When Co at the (112̄1)[11̄00] symmetric tilt grain boundary in hcp Ru (solute coverage 1.19 atoms/nm²) is calculated with r2SCAN meta-GGA (remark: this method missed its lab check), the energy change on moving the solute from its most stable bulk Ru site to the most stable segregation site (negative if bound) is -0.39 eV.